Q: What does rVV10 give for La substituting for Hf (site 1 of 2) in Hf4TaSe10 [P-1] (1 in 8)?
A: The substitutional energy is -0.35 eV.

Task: estimate the PBEsol result for Cs$_2$FGaH$_4$ [P4/mmm].
Answer: average volume per atom 19.5 Å^3/atom